A defect pair of oxygen-site carbon and zirconium-site scandium in m-ZrO2 (charge +1, spin 1, on the O site with 3 Zr at a mean 2.09 Å, about C1 symmetry, nucleus: O with 3 Zr at 2.04 to 2.13 Å, 2.74 Å from the atom with the most spin) was studied in PBEsol on HSE06 geometries, where its a_iso(¹⁷O) equals -6.99 MHz, its uniaxial hyperfine constant b of the oxygen-17 nucleus (A∥ = a + 2b) equals -3.62 MHz, its ¹⁷O nuclear quadrupole coupling e²Qq/h equals -0.48 MHz and its Voronoi spin population of the atom equals 0.052 electrons.
Within r2SCAN+rVV10, one CO2 molecule in BSG oxide with a 4:15 B-to-Si atomic ratio (simulation cell Si30B8O72) (at one cell's lowest site, centred 2.8 Å from the nearest atom of the undisturbed glass, closest contact C to O 2.84 Å) (remark: not checked against measurements; the glass is a bond-switching model) is found to have an insertion energy (from the gas phase, negative when bound) of -0.56 eV and a solution-energy zero-point correction ΔE_ZPE of 0.03 eV.
the gas-phase protolysis WH(NH2)Cp2 + NH3 → W(NH2)2Cp2 + H2 was studied in r2SCAN-D4//ωB97X-D3(BJ) (remark: the same calculation in ωB97M-V missed its lab check on activation energies), where its 298 K activation enthalpy for the singlet channel measured from the separated-reactant asymptote equals 152.8 kJ/mol.
The 90 O atoms in amorphous In-Zn-O with In:Zn = 1:1 (defect-free, quenched sample 5) was studied in DFT-r2SCAN (remark: not checked against measurements; a learned potential made the glass), where its initial-state ΔBE(O 1s), avg. of the 11 atoms bonded to 1 In + 3 Zn vs. avg. of all O equals -0.01 eV and its average initial-state O 1s binding energy shift of the 3 atoms coordinated by 4 Zn, relative to the average over all O atoms equals -0.11 eV.
A C atom (bonded to 3 H and N; one of 10 alike) of intact adsorbed Ta(NMe2)5 on clean amorphous InGaZnO4 surface (coverage 0.86 per nm²) was studied in r2SCAN ΔSCF on r2SCAN+rVV10 geometries (remark: not checked against measurements; one small patch, and a learned potential made the glass; partly dissociated, with a bond stretched by over 18%; at best metastable, as a reacted form is lower; a bond of the surface opens), where its C 1s BE shift, ref. C bonded to 3 H and N in gaseous Ta(NMe2)5 equals 0.52 eV.
Within PBE0-D3(BJ)/SMD//B3LYP-D4, the aqueous cleavage of the Si-O bond of Si(OSiH3)2(CH3)-OSiH3 (a cluster model of a low-k organosilicate) by H3PO4 (3 further explicit waters, etchant at 1 mol/L, associative path) (remark: this method missed its lab check) is found to have a ΔG_IM relative to the sum of the isolated reactants (adduct intermediate, T = 25 °C) of 77.1 kJ/mol.
GaSb:Si (F-43m, N_Si = 5.5×10²⁰ cm⁻³, 3.12% of Ga sites) (periodic array of neutral dopants, at the undoped r2SCAN+rVV10 lattice, no spin-orbit coupling) was studied in DFT-r2SCAN (remark: the same calculation in HSE06 missed its lab check), where its calculated doping-induced band gap change between the host-like band edges equals -0.030 eV.
A C atom (bonded to 2 H, C and Al, and to Si of the surface) of intact adsorbed AlEt3 on beta-Si3N4 (0001) (clean surface) (coverage 0.67 per nm²) was studied in HSE06 ΔSCF on r2SCAN+rVV10 geometries (remark: its lab check passed, but had no case like this; the surface is metastable, as it has a lower form; at best metastable, as a reacted form is lower), where its C 1s binding energy (referenced to the vacuum level of the adsorbate-free surface, calibrated to one measured line) equals 290.52 eV.
Within DD-r2SCAN, yttrium-site silicon in cubic Y2O3 (on the Y site with 6 O neighbours at a mean 2.28 Å, net spin 0 μB at charge -1 and 1 μB at charge -2, in a metastable form at charge -1) (remark: it has rearranged away from the named sites) is found to have a ΔQ in the one-dimensional configuration coordinate diagram (-1/-2) of 2.45 amu^½ Å and a max. atomic displacement, -1/-2 of 0.15 angstrom.
A defect pair of silicon-site gallium and an oxygen interstitial defect in zinc blende Si0.5Ge0.5 (an ordered alloy, charge -1, atom: O with 1 Si at 1.61 Å and 1 Ge at 1.82 Å, part of the defect) was studied in HSE06 ΔSCF on r2SCAN geometries (remark: such values missed their lab check; one k-point can split like atoms by about 0.3 eV), where its O 1s BE shift referenced to the O_i defect with charge 0 equals -0.39 eV.
A defect pair of aluminum-site calcium and a hydrogen interstitial defect in alpha-Al2O3 (R-3c, #167) (charge -1, spin 1/2, about C1 symmetry, nucleus: O with 4 Al at 1.86 to 1.98 Å and 1 H at 2.06 Å, 2.06 Å from the atom with the most spin, the higher in isotropic coupling's size of 2 such) was studied in r2SCAN on HSE06 geometries (remark: this charge is never the stable one; in a test radical the isotropic part was over 25% off the all-electron value), where its a_iso(¹⁷O) equals -39.4 MHz and its uniaxial hyperfine constant b of the oxygen-17 nucleus (A∥ = a + 2b) equals -8.99 MHz.
A freestanding 0.22-nm-thick (110)-oriented thin film of Os2Al3 (I4/mmm, #139) (1 atomic layer, 300 K, current along [1-1-1]) was studied in DFT-r2SCAN (remark: not checked against measurements; magnetic here, unlike the bulk, perhaps spuriously), where its Sharvin conductance per unit width with E_F shifted by -0.2 eV equals 2.04 G₀/nm, its Sharvin conductance per unit width with E_F shifted by -0.1 eV equals 2.08 G₀/nm, its Sharvin conductance per unit width with E_F shifted by +0.1 eV equals 2.05 G₀/nm and its Sharvin conductance per unit width with E_F shifted by +0.2 eV equals 1.89 G₀/nm.
polar orthorhombic (Pca21) Hf0.5Zr0.5O2 with Gd on 12.5% of the cation sites and compensating vacancies on 3.12% of the O sites ((001) film at +2% biaxial strain, one quasi-random Hf14Zr14Gd4O62 cell, uniform polarization reversal with oxygen crossing the cation planes, through Pbcm) was studied in DFT-PBEsol (remark: the same calculation in r2SCAN+rVV10 missed its lab check; real films switch at far lower fields), where its intrinsic coercive field from the maximum slope of the switching path, forward equals 17.4 MV/cm and its intrinsic coercive field for backward switching, from the steepest slope of the energy path equals 26.9 MV/cm.
The etch step (*Si)3SiCl + H2O(g) → (*Si)2SiCl(OH) + *SiH (H2O breaking the Si-Si back bond) on Cl-terminated Si(111) (one Cl per surface Si atom) (1.15 nm² cell) was studied in transition-state theory on RPBE//r2SCAN+rVV10 (remark: r2SCAN+rVV10 missed its lab check on barriers), where its log10 of the forward rate per vacant site (s⁻¹) from the gas at a reactant partial pressure of 1 Torr and 25 °C equals -45.0, its log10 of the forward rate per vacant site (s⁻¹) from the gas at a reactant partial pressure of 1 Torr and 250 °C equals -24.7 and its log10 of the forward rate per vacant site (s⁻¹) from the gas at a reactant partial pressure of 1 Torr and 600 °C equals -13.8.
a water molecule added to amorphous gallium–zinc oxide (Ga:Zn = 2:1), either intact or as two hydroxyl groups (mean over sites beside voids, Fermi level at the conduction band minimum, against water vapour) was studied in DD-PBE0 (remark: a learned potential made the glass; not checked against measurements, and a related check on crystals missed; without dispersion), where its formation energy, charge 0, as two hydroxyls equals -0.76 eV and its formation energy of the undissociated molecule at charge 0 equals -0.51 eV.
Within DFT-r2SCAN, a Ga atom (bonded to 5 O; 3.39 Å from the defect) at an O vacancy holding one H (charge -1; as H on metal; the missing O was bonded to 3 Ga; nearest metals Ga at 1.8 Å, Ga at 1.8 Å, Ga at 2.6 Å, Ga at 3.4 Å and Ga at 3.5 Å) in amorphous In-Ga-O with In:Ga = 1:5 (remark: such values missed their lab check; a learned potential made the glass; metals trap two of the electrons, and in HSE06 such forms are almost never as stable as charge +1; includes a lasting rearrangement of the glass) is found to have a ⁷¹Ga C_Q of 27.9 MHz and an asymmetry parameter of the nuclear quadrupole interaction of 0.32.